Calculated properties

Calculations on neutral tin on the titanium site in cubic barium tin titanium oxide (Ba2SnTiO6) (Fm-3m) (pure-element reservoirs, 40-atom supercell) with r2SCAN+rVV10 (remark: doubtful: it includes the strain energy of another functional's geometry) yield a defect formation enthalpy ΔHf of 4.56 eV.